crystal; space group; case; theory; result
TiAlN2; I41/amd; Br migration by the interstitial mechanism, at rest Br takes a site of N and pushes that atom out, at the highest saddle for diffusion in three dimensions, Br next to 4 N and 2 Al and 2 Ti, host Al displaced off the lattice sites; r²SCAN; "lower vibrational energy ħω of Br perpendicular to the migration path (host atoms fixed) 37 meV; higher vibrational energy ħω of Br perpendicular to the migration path (host atoms fixed) 44 meV"
RhAl; Pm-3m, #221; Br at a vacancy trap on the Rh sublattice, 8 Al and 6 Rh around the bromine atom; r²SCAN; "energy quantum of the softest of the three localised bromine vibrations with the host held fixed 14 meV; intermediate ħω of the three localized Br modes in a rigid host lattice 14 meV; highest of the three localised-mode energies of bromine (frozen host) 14 meV"
MoN; Pnma, #62; Br at a vacancy trap on the Mo sublattice, Br with 5 Mo and 6 N neighbors, host N shifted to off-lattice positions; r²SCAN; "energy quantum of the softest of the three localised bromine vibrations with the host held fixed 18 meV; intermediate ħω of the three localized Br modes in a rigid host lattice 31 meV; highest of the three localised-mode energies of bromine (frozen host) 39 meV"